crystal & space group & experiment & functional & remark & result \\
\hline
Cs₄Hg₃ZnIn₄Te₁₂ & C2/c & - & DFT-HSE06 & - & calculated minimum direct band gap 1.82 eV \\
Mg4P6N12S & I-43m & - & DFT-HSE06 & - & calculated minimum direct band gap 6.47 eV \\
Cs3K3Pd2PtC6 & C2 & - & DFT-HSE06 & - & calculated minimum direct band gap 2.08 eV; calculated band gap with SOC 1.93 eV \\
BaCdSnP₂ & R3̄m & - & r2SCANh & - & calculated minimum direct band gap 0.65 eV; volumetric mass density 5.34 g/cm^3; formation energy with respect to competing phases 35 meV/atom \\
Rb₇Na₃Er₄(IO₃)F₂₁ & R3m & - & DFT-HSE06 & 4f levels left out & calculated minimum direct band gap 6.46 eV \\
CsTaO₃ & C2/m & - & DFT-HSE06 & - & calculated minimum direct band gap 5.19 eV; calculated band gap with SOC 5.02 eV; volumetric mass density 6.73 g/cm^3; formation energy with respect to competing phases 18 meV/atom \\
G-La₂Si₂O₇ & - & - & DFT-HSE06 & - & calculated minimum direct band gap 6.94 eV; calculated band gap with SOC 6.94 eV \\
wurtzite NH₄F & - & - & DFT-HSE06 & - & calculated minimum direct band gap 8.06 eV \\
MgZn2P2 & P-3m1 & - & DFT-HSE06 & - & calculated minimum direct band gap 2.16 eV \\
AgZn₂AlTe₄ & I4̄2m & - & DFT-HSE06 & - & calculated minimum direct band gap 2.08 eV \\
Cu₂MnF₆ & C2/m & - & r2SCANh & - & calculated minimum direct band gap 1.53 eV; volumetric mass density 4.34 g/cm^3; formation energy with respect to competing phases 68 meV/atom \\
AgVP₂Se₆ & P1 & - & DFT-HSE06 & - & calculated minimum direct band gap 1.57 eV \\
LiMgH₃ & Pnma & - & DFT-HSE06 & - & calculated minimum direct band gap 4.88 eV; volumetric mass density 1.23 g/cm^3; formation energy with respect to competing phases 28 meV/atom \\
ScSbS3 & Pnma & - & DFT-HSE06 & - & calculated minimum direct band gap 1.22 eV \\
zinc-blende GaSb & F-43m & band gap = 0.72 eV (sphalerite, at Γ) & r2SCAN+rVV10 & - & calculated minimum direct band gap 0.52 eV \\
CsLiBe₂I₄Br₂ & P1 & - & r2SCAN+rVV10 & - & calculated minimum direct band gap 4.77 eV \\